Simulation summary

barium rhodium silicide BaRh2Si2 (P2_1/c, #14), (100) surface plane
functional: r2SCAN
work function: 4.12 eV

Ca2Pd2Bi intermetallic (Fdd2, #43), (010) surface plane
functional: r2SCAN
work function: 3.29 eV

alpha2-Ti3Ga, (20-21) surface plane
functional: PBEsol
work function: 4.16 eV

Ti6AuIn intermetallic (Pm-3, #200), (211) surface plane
functional: PBEsol
work function: 3.92 eV

Li3YMg4 (P4/mmm), (110) surface
functional: r2SCAN
work function: 3.49 eV

vanadium carbide V5C2 (C2/m, #12), (15-2) surface plane
functional: r2SCAN
work function: 4.05 eV

ordered ScSe0.2S0.8 (R-3m, #166), (10-17) surface plane
functional: r2SCAN
work function: 3.09 eV

rubidium hexaboride (Pm-3m, #221), (100) surface plane
functional: r2SCAN
work function: 1.52 eV

TmCo2Ga3 intermetallic (Cmcm, #63), (010) surface plane
functional: r2SCAN
work function: 4.20 eV

lithium neodymium sulfide LiNd2S3 (Immm, #71), (010) surface plane
functional: r2SCAN
work function: 2.65 eV

platinum silicide Pt6Si5 (P2_1/m, #11), (001) surface plane
functional: r2SCAN
work function: 5.11 eV

Nb8Fe (Fmmm), (101) surface
functional: r²SCAN+rVV10
work function: 4.00 eV